4H-SiC in P63mc, Ni on Si's site, 4H polytype, hexagonal (h) Si site, charge -1, 3 unpaired electrons, no free-carrier scattering, 1e20 defects/cm³ | PBEsol (partly with r2SCAN force constants) + T-matrix and Boltzmann transport (remark: the same calculation in r2SCAN missed its lab check on dopants that give free carriers; leaves out scattering by the defect's spin or reorientation; from a small supercell, whose images affect the defect strongly) | mean rate of pure mass-difference scattering of phonons by defects at 2 THz: 0.11 ns⁻¹ | mean rate of pure mass-difference scattering of phonons by defects at 3 THz: 0.65 ns⁻¹ | mean rate of pure mass-difference scattering of phonons by defects at 4 THz: 2.8 ns⁻¹ | mean rate of pure mass-difference scattering of phonons by defects at 6 THz: 40 ns⁻¹ | mean rate of pure mass-difference scattering of phonons by defects at 8 THz: 90 ns⁻¹ | mean rate of pure mass-difference scattering of phonons by defects at 12 THz: 43 ns⁻¹